DFT results

Compound	Space group	System	Method	Remark	net magnetic moment μ [Bohr magnetons per atom]
cubic Co2 Pb1 Sc1	Fm-3m	-	DFT (r2SCAN)	-	0.39
cubic Ga1 Mn1	P2_13	at 5 GPa	SCAN	-	1.57
CrAl	Pm-3m	-	DFT (r2SCAN)	not the ground state	1.43
cubic V1 Zn3	Fm-3m	-	DFT (r2SCAN)	-	0.60
MnPd2In	Fm-3m	+0.75% biaxial strain in the (001) plane	DFT (r2SCAN)	-	1.12
cubic Co2 Sn1 Y1	Fm-3m	-	DFT (r2SCAN)	-	0.34
tetragonal Cs2 F5 Ni1	P4/mmm	-	PBEsol+SOC	-	0.00
tetragonal Cu8 Sc2 Ti1 Zr1	I4/mmm	on the lattice of Sc2ZrTiAg8	DFT (r2SCAN)	-	0.11
AgMnAlTe3	P1	-	DFT (r2SCAN)	-	0.00
trigonal Ir2 O6 Sr1	P-31m	-	vdW-DF2	-	0.16
CuAu-I-type PtMn	-	+1.6% uniaxial strain along [001]	LDA (VWN)	-	0.00
orthorhombic Cu2 Ni1 Se4 Si1	Fmm2	-	M06-SX	-	0.00